We ran harmonic transition-state theory on optB88-vdW//rev-vdW-DF2 on HI* + * → H* + I* on Mo(321), with * a surface site (remark: the same calculation in rev-vdW-DF2 missed its lab check on barriers; the saddle is mainly another motion than the bond's breaking) and found that its log10 of the forward rate constant in s⁻¹ (200 °C) is 11.2, its log10 of the forward rate constant in s⁻¹ (300 °C) is 11.3, its log10 of the forward rate constant in s⁻¹ (400 °C) is 11.5, its log10 of the backward rate constant in s⁻¹ (300 °C, per site at unit coverages) is -9.9 and its log10 of the reaction probability per collision from the gas (300 °C) is 0.0. When cyclo[CCHCHCHCHCH]* + * → cyclo[CCCHCHCHCH]* + H* over Ru(101̄1) is calculated with harmonic transition-state theory on optB88-vdW//rev-vdW-DF2 (remark: the same calculation in rev-vdW-DF2 missed its lab check on barriers), the log10 of the forward rate constant in s⁻¹ (200 °C) is 9.0, the log10 of the forward rate constant in s⁻¹ (300 °C) is 9.8, the log10 of the forward rate constant in s⁻¹ (400 °C) is 10.3 and the log10 of the backward rate constant in s⁻¹ (300 °C, per site at unit coverages) is 7.2. We ran harmonic transition-state theory on optB88-vdW//rev-vdW-DF2 on the reaction Rh(CH2CHCHCH2)(Cp)* + H* → Rh(CH2CHCHCH2)* + CpH* on Rh(211) (remark: the same calculation in rev-vdW-DF2 missed its lab check on barriers; the path may rise further; only an estimate, as no saddle converged) and found that its log10 of the forward rate constant in s⁻¹ (200 °C, per site at unit coverages) is -8.0, its log10 of the forward rate constant in s⁻¹ (300 °C, per site at unit coverages) is -4.3, its log10 of the forward rate constant in s⁻¹ (400 °C, per site at unit coverages) is -1.7 and its log10 of the backward rate constant in s⁻¹ (300 °C, per site at unit coverages) is -11.1. We ran harmonic transition-state theory on RPBE//rev-vdW-DF2 on the reaction Ir(C2H4)2(Cp)* + O* → Ir(C2H4)2* + cyclo[CH(O)CHCHCHCH]* on Ir(111) (remark: only an estimate, as no saddle converged) and found that its log10 of the forward rate constant in s⁻¹ (200 °C, per site at unit coverages) is 1.7, its log10 of the forward rate constant in s⁻¹ (300 °C, per site at unit coverages) is 3.6, its log10 of the forward rate constant in s⁻¹ (400 °C, per site at unit coverages) is 4.9 and its log10 of the backward rate constant in s⁻¹ (300 °C, per site at unit coverages) is -8.6.